{"compound": "ordered Cd0.875Zn0.125Te(210) surface", "space_group": "F-43m", "system": "top layer 2 Te (out of 3 Te), then Cd3Zn, from the bulk band edges", "method": "r²SCAN+rVV10", "ionization potential (IP) [eV]": 5.85}
{"compound": "IrY3O6(14-50) surface", "space_group": "R-3", "system": "top layer YO2, then YIrO2, from the bulk band edges", "method": "r²SCAN", "E_vac − E_CBM [eV]": 1.11}
{"compound": "A15 Ta3Au", "space_group": "Pm-3n", "system": "(100) surface, ending in Ta over Ta2Au", "method": "r²SCAN", "WF [eV]": 3.87}
{"compound": "PdCs2Sb2(010) surface", "space_group": "Cmcm", "system": "top layer Cs, then CsSb2", "method": "r²SCAN+rVV10", "perpendicular relaxation of the outermost cesium atoms away from the slab's central plane [Å]": 0.01}